DFT results

PBE0-D3(BJ) gives the gas-phase reaction GeH2 → GeH + H a d(Ge-H) to the leaving ligand in the reactant of 1.589 Å, a Σ(Wiberg-Mayer bond orders) to the leaving ligand of 0.99, a relaxed stretching force constant of the bond being broken of 214 N/m, a Q_Bader(L), L = leaving ligand, reactant geometry of -0.40 e and an unrelaxed electronic dissociation energy of 295 kJ mol⁻¹.
PBE0-D3(BJ) predicts that the gas-phase reaction GeHEt3 → GeEt3 + H has a d(Ge-H) to the leaving ligand in the reactant of 1.543 Å, a Σ(Wiberg-Mayer bond orders) to the leaving ligand of 0.93, a relaxed stretching force constant of the bond being broken of 250 N/m, a Q_Bader(L), L = leaving ligand, reactant geometry of -0.39 e and an unrelaxed electronic dissociation energy of 361 kJ mol⁻¹.